Simulation summary

Bi2 In1 Sb1 Te6 in Cm by PET-OMAD-S+D3(BJ) (machine-learned potential) (remark: without LO-TO splitting) -> highest optical phonon frequency at Γ 153 cm⁻¹
Ga1 In1 S3 in Cm by DFT (PBE) (remark: without LO-TO splitting) -> highest optical phonon frequency at Γ 385 cm⁻¹
Ca2 Mg1 Pd1 Zn1 in Imm2 by PET-MAD-S 1.6 (machine-learned potential) (remark: without LO-TO splitting) -> highest optical phonon frequency at Γ 243 cm⁻¹
Hf1 N3 Nb1 Zr1 in I4mm by PET-OMat-S (machine-learned potential) (remark: without LO-TO splitting) -> highest optical phonon frequency at Γ 551 cm⁻¹